PET-OMAD-S (machine-learned potential) run on cubic Zn7W (Fm-3m) finished: atomic volume = 14.1 Å3/atom
MACE-MPA-0 (machine-learned potential) run on rhombohedral PdSrSb2O6 (R3) finished: atomic volume = 16.1 Å3/atom